AlVO4 (No. 63), temperature: 300
functional: DFT (r2SCAN)
max. principal κ_L (300 K, BTE, r2SCAN): 25.51 W m⁻¹ K⁻¹
mean κ_lat at 300 K with no phonon–isotope scattering (r2SCAN phonon BTE): 22.38 W m⁻¹ K⁻¹
relative weight of four-phonon processes in the scattering of heat-conducting phonons at 300 K (r2SCAN Boltzmann transport): 3.2 %
cutoff MFP giving half of the total lattice thermal conductivity at 300 K by the BTE with the r2SCAN meta-GGA: 46.1 nm
κ_ph,a (300 K, r2SCAN BTE): 25.51 W m⁻¹ K⁻¹
κ_lat,b (300 K, BTE, r2SCAN): 21.70 W m⁻¹ K⁻¹

YAgTe2 (No. 113), temperature: 300
functional: r2SCAN+rVV10
max. principal κ_L (300 K, BTE, r2SCAN): 1.14 W m⁻¹ K⁻¹
mean κ_lat at 300 K with no phonon–isotope scattering (r2SCAN phonon BTE): 1.14 W m⁻¹ K⁻¹
relative weight of four-phonon processes in the scattering of heat-conducting phonons at 300 K (r2SCAN Boltzmann transport): 12.8 %
cutoff MFP giving half of the total lattice thermal conductivity at 300 K by the BTE with the r2SCAN meta-GGA: 21.6 nm
κ_ph,a (300 K, r2SCAN BTE): 1.14 W m⁻¹ K⁻¹
κ_lat,b (300 K, BTE, r2SCAN): 1.14 W m⁻¹ K⁻¹

Cs4Zn2SnGeTe8 (No. 22)
functional: r2SCAN+rVV10
max. principal κ_L (300 K, BTE, r2SCAN): 0.71 W m⁻¹ K⁻¹

CaHf(BO3)2 (No. 148)
functional: DFT (r2SCAN)
max. principal κ_L (300 K, BTE, r2SCAN): 7.77 W m⁻¹ K⁻¹

Cu6HfTaTe7I (No. 160), temperature: 300
functional: DFT (r2SCAN)
max. principal κ_L (300 K, BTE, r2SCAN): 0.98 W m⁻¹ K⁻¹
mean κ_lat at 300 K with no phonon–isotope scattering (r2SCAN phonon BTE): 0.76 W m⁻¹ K⁻¹
relative weight of four-phonon processes in the scattering of heat-conducting phonons at 300 K (r2SCAN Boltzmann transport): 19.3 %
cutoff MFP giving half of the total lattice thermal conductivity at 300 K by the BTE with the r2SCAN meta-GGA: 27.0 nm
κ_ph,a (300 K, r2SCAN BTE): 0.64 W m⁻¹ K⁻¹
κ_lat,b (300 K, BTE, r2SCAN): 0.64 W m⁻¹ K⁻¹

MgNb6O16 (No. 8), temperature: 300
functional: DFT (r2SCAN)
max. principal κ_L (300 K, BTE, r2SCAN): 6.15 W m⁻¹ K⁻¹
mean κ_lat at 300 K with no phonon–isotope scattering (r2SCAN phonon BTE): 5.14 W m⁻¹ K⁻¹
relative weight of four-phonon processes in the scattering of heat-conducting phonons at 300 K (r2SCAN Boltzmann transport): 6.2 %
cutoff MFP giving half of the total lattice thermal conductivity at 300 K by the BTE with the r2SCAN meta-GGA: 23.8 nm
κ_ph,a (300 K, r2SCAN BTE): 5.11 W m⁻¹ K⁻¹
κ_lat,b (300 K, BTE, r2SCAN): 6.15 W m⁻¹ K⁻¹

hollandite TiO2 (I4/m), temperature: 300
functional: DFT (r2SCAN)
max. principal κ_L (300 K, BTE, r2SCAN): 8.94 W m⁻¹ K⁻¹
mean κ_lat at 300 K with no phonon–isotope scattering (r2SCAN phonon BTE): 5.65 W m⁻¹ K⁻¹
relative weight of four-phonon processes in the scattering of heat-conducting phonons at 300 K (r2SCAN Boltzmann transport): 12.5 %
cutoff MFP giving half of the total lattice thermal conductivity at 300 K by the BTE with the r2SCAN meta-GGA: 33.1 nm
κ_ph,a (300 K, r2SCAN BTE): 3.98 W m⁻¹ K⁻¹
κ_lat,b (300 K, BTE, r2SCAN): 3.98 W m⁻¹ K⁻¹
experiment: TiO2 (tetragonal): thermal conductivity = 8.4 W/(m K) (single crystal, in the basal plane, 298 K)

hexagonal delafossite CuScO2, temperature: 300
functional: DFT (r2SCAN)
max. principal κ_L (300 K, BTE, r2SCAN): 31.72 W m⁻¹ K⁻¹
mean κ_lat at 300 K with no phonon–isotope scattering (r2SCAN phonon BTE): 24.77 W m⁻¹ K⁻¹
relative weight of four-phonon processes in the scattering of heat-conducting phonons at 300 K (r2SCAN Boltzmann transport): 13.3 %
cutoff MFP giving half of the total lattice thermal conductivity at 300 K by the BTE with the r2SCAN meta-GGA: 106.5 nm
κ_ph,a (300 K, r2SCAN BTE): 20.40 W m⁻¹ K⁻¹
κ_lat,b (300 K, BTE, r2SCAN): 20.40 W m⁻¹ K⁻¹

Er2HfSeS4 (No. 62), temperature: 300
functional: DFT (r2SCAN)
max. principal κ_L (300 K, BTE, r2SCAN): 3.53 W m⁻¹ K⁻¹
mean κ_lat at 300 K with no phonon–isotope scattering (r2SCAN phonon BTE): 3.16 W m⁻¹ K⁻¹
relative weight of four-phonon processes in the scattering of heat-conducting phonons at 300 K (r2SCAN Boltzmann transport): 3.3 %
cutoff MFP giving half of the total lattice thermal conductivity at 300 K by the BTE with the r2SCAN meta-GGA: 39.4 nm
κ_ph,a (300 K, r2SCAN BTE): 2.37 W m⁻¹ K⁻¹
κ_lat,b (300 K, BTE, r2SCAN): 3.48 W m⁻¹ K⁻¹

Tl3ScSi2Te6 (No. 163), temperature: 300
functional: r2SCAN+rVV10
max. principal κ_L (300 K, BTE, r2SCAN): 0.51 W m⁻¹ K⁻¹
mean κ_lat at 300 K with no phonon–isotope scattering (r2SCAN phonon BTE): 0.47 W m⁻¹ K⁻¹
relative weight of four-phonon processes in the scattering of heat-conducting phonons at 300 K (r2SCAN Boltzmann transport): 12.0 %
cutoff MFP giving half of the total lattice thermal conductivity at 300 K by the BTE with the r2SCAN meta-GGA: 20.4 nm
κ_ph,a (300 K, r2SCAN BTE): 0.51 W m⁻¹ K⁻¹
κ_lat,b (300 K, BTE, r2SCAN): 0.51 W m⁻¹ K⁻¹

CuBe2BS4 (No. 31), temperature: 300
functional: DFT (r2SCAN)
max. principal κ_L (300 K, BTE, r2SCAN): 19.55 W m⁻¹ K⁻¹
mean κ_lat at 300 K with no phonon–isotope scattering (r2SCAN phonon BTE): 18.02 W m⁻¹ K⁻¹
relative weight of four-phonon processes in the scattering of heat-conducting phonons at 300 K (r2SCAN Boltzmann transport): 5.2 %
cutoff MFP giving half of the total lattice thermal conductivity at 300 K by the BTE with the r2SCAN meta-GGA: 311.2 nm
κ_ph,a (300 K, r2SCAN BTE): 17.65 W m⁻¹ K⁻¹
κ_lat,b (300 K, BTE, r2SCAN): 16.08 W m⁻¹ K⁻¹

Cs2TlAsTe3 (No. 198), temperature: 300
functional: r2SCAN+rVV10
max. principal κ_L (300 K, BTE, r2SCAN): 0.21 W m⁻¹ K⁻¹
mean κ_lat at 300 K with no phonon–isotope scattering (r2SCAN phonon BTE): 0.21 W m⁻¹ K⁻¹
relative weight of four-phonon processes in the scattering of heat-conducting phonons at 300 K (r2SCAN Boltzmann transport): 12.3 %
cutoff MFP giving half of the total lattice thermal conductivity at 300 K by the BTE with the r2SCAN meta-GGA: 4.0 nm
κ_ph,a (300 K, r2SCAN BTE): 0.21 W m⁻¹ K⁻¹
κ_lat,b (300 K, BTE, r2SCAN): 0.21 W m⁻¹ K⁻¹

Na2CaTi3W3FeCo5As9 (No. 157), temperature: 300
functional: DFT (r2SCAN)
max. principal κ_L (300 K, BTE, r2SCAN): 9.74 W m⁻¹ K⁻¹
mean κ_lat at 300 K with no phonon–isotope scattering (r2SCAN phonon BTE): 7.24 W m⁻¹ K⁻¹
relative weight of four-phonon processes in the scattering of heat-conducting phonons at 300 K (r2SCAN Boltzmann transport): 3.6 %
cutoff MFP giving half of the total lattice thermal conductivity at 300 K by the BTE with the r2SCAN meta-GGA: 39.7 nm
κ_ph,a (300 K, r2SCAN BTE): 9.74 W m⁻¹ K⁻¹
κ_lat,b (300 K, BTE, r2SCAN): 9.74 W m⁻¹ K⁻¹

ZnGa2GeN4 (No. 121), temperature: 300
functional: DFT (r2SCAN)
max. principal κ_L (300 K, BTE, r2SCAN): 91.82 W m⁻¹ K⁻¹
mean κ_lat at 300 K with no phonon–isotope scattering (r2SCAN phonon BTE): 98.00 W m⁻¹ K⁻¹
relative weight of four-phonon processes in the scattering of heat-conducting phonons at 300 K (r2SCAN Boltzmann transport): 3.4 %
cutoff MFP giving half of the total lattice thermal conductivity at 300 K by the BTE with the r2SCAN meta-GGA: 354.8 nm
κ_ph,a (300 K, r2SCAN BTE): 86.90 W m⁻¹ K⁻¹
κ_lat,b (300 K, BTE, r2SCAN): 86.90 W m⁻¹ K⁻¹

In2Ga3O6N (No. 44)
functional: DFT (r2SCAN)
max. principal κ_L (300 K, BTE, r2SCAN): 35.84 W m⁻¹ K⁻¹

CaHfTeO6 (P312), temperature: 300
functional: DFT (r2SCAN)
max. principal κ_L (300 K, BTE, r2SCAN): 7.26 W m⁻¹ K⁻¹
mean κ_lat at 300 K with no phonon–isotope scattering (r2SCAN phonon BTE): 6.02 W m⁻¹ K⁻¹
relative weight of four-phonon processes in the scattering of heat-conducting phonons at 300 K (r2SCAN Boltzmann transport): 4.4 %
cutoff MFP giving half of the total lattice thermal conductivity at 300 K by the BTE with the r2SCAN meta-GGA: 31.5 nm
κ_ph,a (300 K, r2SCAN BTE): 7.26 W m⁻¹ K⁻¹
κ_lat,b (300 K, BTE, r2SCAN): 7.26 W m⁻¹ K⁻¹